Calculated properties

At the r2SCAN+rVV10 level, the reaction N-H* + PO(OMe)3 → N-PO(OMe)2* + MeOH (first ligand exchange) on β-Si3N4(0001) slab with 6.0 NH2 and 6.0 NH surface sites per nm² (periodic cell with a 1.50 nm² cross section) shows a length of the new P-N bond in the product of 1.62 Å.